DFT results

At the DFT (r2SCAN) level, a neutral vacancy on the Sc sublattice (V(Sc)) (site 2 of 3) in MgSc7 (space group P-6m2) (24-atom cell, Sc-rich) shows a defect formation enthalpy ΔH_f of 1.8 eV.
At the PET-MAD-S 1.6 (machine-learned potential) level, a neutral vacancy on the Te sublattice (V(Te)) (next to 3 Ti) in a sheet of TiZrPTe2 (35-atom cell, from the pure elements) shows a defect formation enthalpy ΔH_f of 1.8 eV.
At the MACE-MPA-0 (machine-learned potential) level, neutral O at an interstitial site (O(i)) in GaAl5N6 (space group P3m1) (48-atom cell, from the pure elements) shows a defect formation enthalpy ΔH_f of 1.3 eV.
According to DFT (LDA), neutral Ge on the Hg site (Ge(Hg)) in stannite-type Cu2HgGeS4 (under +1.5% of biaxial strain in the (001) plane, 32-atom cell, from the pure elements) (remark: doubtful: it includes the strain energy of another functional's geometry) has a defect formation enthalpy ΔH_f of 0.7 eV.
At the MACE-MPA-0 (machine-learned potential) level, a neutral vacancy on the Al sublattice (V(Al)) in ScInAlN3 (space group P3m1) (24-atom cell, from the pure elements) shows a defect formation enthalpy ΔH_f of 5.9 eV.
According to DFT (PBE), a neutral vacancy on the S sublattice (V(S)) in Ga2S2Te (space group I41md) (40-atom cell, from the pure elements) has a defect formation enthalpy ΔH_f of 2.2 eV.
At the DFT (PBEsol) level, a neutral vacancy on the Si sublattice (V(Si)) (site 3 of 5) in SnSi7 (space group Cmm2) (24-atom cell, Sn-rich) shows a defect formation enthalpy ΔH_f of 3.5 eV.
According to DFT (PBE), a neutral Se-on-Te antisite in Mg3Cd3S3Te2Se (space group P31m) (36-atom cell, from the pure elements) has a defect formation enthalpy ΔH_f of -0.7 eV.
According to DFT (PBE), a neutral vacancy on the Al sublattice (V(Al)) in α2-trititanium aluminide (24-atom cell, Al-rich) (remark: doubtful: it includes the strain energy of another functional's geometry) has a defect formation enthalpy ΔH_f of 3.7 eV.
According to PET-OMat-S (machine-learned potential), a neutral Te vacancy in a sheet of MoSTe (under +1% of biaxial strain in its plane, 36-atom cell, from the pure elements) has a defect formation enthalpy ΔH_f of 1.9 eV.
According to DFT (PBE), neutral S on the W site (S(W)) (site 1 of 2) in SnW2MoS8 (space group P3m1) (36-atom cell, from the pure elements) (remark: doubtful: it includes the strain energy of another functional's geometry) has a defect formation enthalpy ΔH_f of 5.4 eV.
At the SevenNet-l3i5+D3(BJ) (machine-learned potential) level, a neutral vacancy on the Sr sublattice (V(Sr)) (next to 6 Sn) in SrInSn (space group P63/mmc) (36-atom cell, from the pure elements) shows a defect formation enthalpy ΔH_f of 2.5 eV.
According to DFT (PBE), a neutral vacancy on the S sublattice (V(S)) in LiYS2 (space group R-3m) (28-atom cell, from the pure elements) has a defect formation enthalpy ΔH_f of 4.5 eV.
At the DFT (PBEsol) level, a neutral vacancy on the Zr sublattice (V(Zr)) in zirconium(III) nitride (space group P63/mmc) (36-atom cell, N-rich) shows a defect formation enthalpy ΔH_f of 0.8 eV.
At the DFT (PBE) level, a neutral vacancy on the Hf sublattice (V(Hf)) (site 1 of 2) in Hf2ZrTiSi4 (space group Pm) (32-atom cell, from the pure elements) (remark: doubtful: it includes the strain energy of another functional's geometry) shows a defect formation enthalpy ΔH_f of 3.6 eV.
At the revPBE level, a neutral vacancy on the O sublattice (V(O)) (site 5 of 6) in MgZn2O3 (space group P3m1) (36-atom cell, from the pure elements) (remark: doubtful: it includes the strain energy of another functional's geometry) shows a defect formation enthalpy ΔH_f of 3.2 eV.
At the DFT (PBEsol) level, a neutral As interstitial in Ga2AlAs3 (space group P3m1) (24-atom cell, from the pure elements) shows a defect formation enthalpy ΔH_f of 3.3 eV.
According to revPBE+D3(BJ), a neutral O vacancy (site 2 of 3) in GeSi3O8 (space group Immm) (36-atom cell, from the pure elements) (remark: doubtful: it includes the strain energy of another functional's geometry) has a defect formation enthalpy ΔH_f of 6.5 eV.
At the DFT (PBEsol) level, a neutral vacancy on the Sb sublattice (V(Sb)) in aurostibite (gold diantimonide) (24-atom cell, Au-rich) (remark: doubtful: it includes the strain energy of another functional's geometry) shows a defect formation enthalpy ΔH_f of 2.0 eV.
At the PBE+D3 level, a neutral vacancy on the Sn sublattice (V(Sn)) in rutile tin(IV) oxide (24-atom cell, Sn-rich) (remark: doubtful: it includes the strain energy of another functional's geometry) shows a defect formation enthalpy ΔH_f of 11.4 eV.
According to MACE-MPA-0+D3(BJ) (machine-learned potential), a neutral O vacancy (site 2 of 5) in Pb2TiSnO6 (space group Amm2) (30-atom cell, from the pure elements) has a defect formation enthalpy ΔH_f of 3.2 eV.
At the SevenNet-0 (machine-learned potential) level, a neutral vacancy on the Na sublattice (V(Na)) in sodium iron arsenide (space group P4/nmm) (24-atom cell, from the pure elements) shows a defect formation enthalpy ΔH_f of 0.8 eV.
According to revTPSS, the neutral C self-interstitial (C(i)) in HfSi4C5 (space group I-4) (40-atom cell, from the pure elements) (remark: doubtful: it includes the strain energy of another functional's geometry) has a defect formation enthalpy ΔH_f of 4.1 eV.
According to DFT (PBEsol), a neutral vacancy on the S sublattice (V(S)) in a sheet of Hf3S2Se2Te2 (27-atom cell, from the pure elements) has a defect formation enthalpy ΔH_f of 3.6 eV.
According to DFT (PBE), a neutral vacancy on the Ag sublattice (V(Ag)) in lunar caustic (space group R3c) (40-atom cell, from the pure elements) has a defect formation enthalpy ΔH_f of 0.5 eV.
At the PBE+rVV10L level, the neutral Se self-interstitial (Se(i)) in trigonal elemental selenium (space group P3221) (27-atom cell, from the pure elements) (remark: doubtful: it includes the strain energy of another functional's geometry) shows a defect formation enthalpy ΔH_f of 2.4 eV.
According to DFT (PBEsol), a neutral vacancy on the S sublattice (V(S)) (site 4 of 4) in Sn4S5TeSe2 (space group Cm) (24-atom cell, from the pure elements) has a defect formation enthalpy ΔH_f of 1.4 eV.
At the DFT (PBEsol) level, neutral B at an interstitial site (B(i)) in titanium(II) selenide (space group P63/mmc) (36-atom cell, Ti-rich) shows a defect formation enthalpy ΔH_f of 2.9 eV.
At the PBE+D3(BJ) level, neutral Cu at an interstitial site (Cu(i)) in indium(II) telluride (space group P-6m2) (32-atom cell, Te-rich) (remark: doubtful) shows a defect formation enthalpy ΔH_f of 1.3 eV.
At the DFT (LDA) level, neutral Ti on the Nb site (Ti(Nb)) in TiNbCo4 (space group F-43m) (24-atom cell, from the pure elements) shows a defect formation enthalpy ΔH_f of -0.4 eV.
According to DFT (LDA), neutral As on the Sb site (As(Sb)) in Cu2Mn2AsSb (space group P4mm) (24-atom cell, from the pure elements) (remark: doubtful: it includes the strain energy of another functional's geometry) has a defect formation enthalpy ΔH_f of -0.7 eV.
According to MACE-MPA-0 (machine-learned potential), neutral Ir on the Pa site (Ir(Pa)) in PaIr3 (space group P4/mmm) (under +2.4% of biaxial strain in the (001) plane, 32-atom cell, Ir-rich) has a defect formation enthalpy ΔH_f of 2.2 eV.